{"compound": "Y3InN4", "space_group": "I4/mmm", "method": "r2SCAN meta-GGA", "modulus of elasticity in shear [GPa]": 113, "Young's modulus E [GPa]": 277}
{"compound": "ordered Mg0.75Hg0.25Po", "space_group": "Pmn21", "method": "r2SCAN+rVV10", "modulus of elasticity in shear [GPa]": 10, "Young's modulus E [GPa]": 27}
{"compound": "TbCu2Al", "space_group": "Fm-3m", "method": "r2SCAN meta-GGA", "modulus of elasticity in shear [GPa]": 31, "Young's modulus E [GPa]": 85}
{"compound": "Ba5SrFe4Ga2Si3O21", "space_group": "P2", "method": "r2SCAN+U", "modulus of elasticity in shear [GPa]": 39, "Young's modulus E [GPa]": 102}
{"compound": "Cu3Ge5P6", "space_group": "I-43m", "method": "r2SCAN meta-GGA", "modulus of elasticity in shear [GPa]": 51, "Young's modulus E [GPa]": 125}
{"compound": "Li4C4Bi", "space_group": "R-3m", "method": "r2SCAN meta-GGA", "modulus of elasticity in shear [GPa]": 36, "Young's modulus E [GPa]": 92}
{"compound": "PbCdSiS4", "space_group": "Fdd2", "method": "r2SCAN+rVV10", "modulus of elasticity in shear [GPa]": 19, "Young's modulus E [GPa]": 49}
{"compound": "LuMgPt2Bi2", "space_group": "P-4m2", "method": "r2SCAN+rVV10", "modulus of elasticity in shear [GPa]": 40, "Young's modulus E [GPa]": 105}
{"compound": "AlMoO3", "space_group": "R3c", "method": "r2SCAN+U", "modulus of elasticity in shear [GPa]": 93, "Young's modulus E [GPa]": 243}
{"compound": "Sr2RuH6", "space_group": "Fm-3m", "method": "r2SCAN+rVV10", "modulus of elasticity in shear [GPa]": 36, "Young's modulus E [GPa]": 88}
{"compound": "La4Sn3GeO14", "space_group": "R-3m", "method": "r2SCAN meta-GGA", "modulus of elasticity in shear [GPa]": 86, "Young's modulus E [GPa]": 223}
{"compound": "KSbP2S6", "space_group": "P21", "method": "r2SCAN+rVV10", "modulus of elasticity in shear [GPa]": 11, "Young's modulus E [GPa]": 27}
{"compound": "Cs2(NO3)Cl", "space_group": "Pnma", "method": "r2SCAN+rVV10", "modulus of elasticity in shear [GPa]": 8, "Young's modulus E [GPa]": 20}
{"compound": "Ni4Ta2O9", "space_group": "Pbcn", "method": "r2SCAN+U", "modulus of elasticity in shear [GPa]": 80, "Young's modulus E [GPa]": 209}
{"compound": "LiTi2N3", "space_group": "Cmcm", "method": "r2SCAN meta-GGA", "modulus of elasticity in shear [GPa]": 77.6, "Young's modulus E [GPa]": 197}
{"compound": "Y2Sc4SiS5", "space_group": "C2/m", "method": "DFT (PBEsol)", "modulus of elasticity in shear [GPa]": 58, "Young's modulus E [GPa]": 146}
{"compound": "Tl2Hg2ZnS4", "space_group": "C2/c", "method": "r2SCAN+rVV10", "modulus of elasticity in shear [GPa]": 13, "Young's modulus E [GPa]": 34}
{"compound": "Ho2Ir", "space_group": "Pnma", "method": "r2SCAN meta-GGA", "modulus of elasticity in shear [GPa]": 19, "Young's modulus E [GPa]": 53}
{"compound": "TiNbO2", "space_group": "R-3m", "method": "r2SCAN meta-GGA", "modulus of elasticity in shear [GPa]": 115, "Young's modulus E [GPa]": 297}
{"compound": "PaNbO5", "space_group": "Pbcm", "method": "r2SCAN meta-GGA", "modulus of elasticity in shear [GPa]": 70, "Young's modulus E [GPa]": 186}
{"compound": "TaMoCN", "space_group": "Pmm2", "method": "r2SCAN meta-GGA", "modulus of elasticity in shear [GPa]": 255, "Young's modulus E [GPa]": 618}
{"compound": "Ni2Cu3", "space_group": "C2/m", "method": "r2SCAN meta-GGA", "modulus of elasticity in shear [GPa]": 72, "Young's modulus E [GPa]": 190}
{"compound": "α-PbO2-type GeO2", "observed": "GeO2 (amorphous, glass): Young's modulus = 43.3 GPa; GeO2 (amorphous, vitreous): shear modulus = 18.1 GPa (298 K)", "method": "DFT (PBEsol)", "modulus of elasticity in shear [GPa]": 133, "Young's modulus E [GPa]": 337}
{"compound": "Mg4Te3Br2", "space_group": "I-4m2", "method": "r2SCAN+rVV10", "modulus of elasticity in shear [GPa]": 10, "Young's modulus E [GPa]": 27}